Computed values

We ran scalar-relativistic ωB97M-V on an isolated pair of neutral Be and Cr atoms (lowest electronic state found, relative to the separate atoms) (remark: not checked against measurements) and found that its energy relative to the separated atoms at R = 0.7 Å is 84.24 eV, its energy relative to the separated atoms at R = 0.8 Å is 49.42 eV, its energy relative to the separated atoms at R = 0.9 Å is 29.67 eV, its energy relative to the separated atoms at R = 1 Å is 18.75 eV, its energy relative to the separated atoms at R = 1.1 Å is 12.78 eV and its energy relative to the separated atoms at R = 1.2 Å is 9.001 eV.